DFT results

With r2SCAN + spin-orbit coupling, we obtain for electrons in orthorhombic MgSiN2 (Pna21) a thermoelectric power (TEP) at 300 K with doping of 1e+18 per cubic centimetre of -363 μV/K, a thermoelectric power (TEP) at 300 K with doping of 1e+19 per cubic centimetre of -177 μV/K and a thermoelectric power (TEP) at 300 K with doping of 1e+20 per cubic centimetre of -51 μV/K.